DFT results

compound  theory  shortest nearest-neighbor distance across the interface [Å]  interfacial dipole [eV]
P213 RhSi(111) on Fm-3m HgF2(111)  r²SCAN+rVV10  1.61  -1.32
Ti(0001) deposited on MgTe(101̄0), coincidence cell 2  r²SCAN+rVV10  2.85  0.745
LaPt₂(100) deposited on cubic CuI(110)  r²SCAN+rVV10  2.49  -0.804
TiC(100) deposited on MoO₃(100)  r²SCAN+rVV10  2.12  -2.05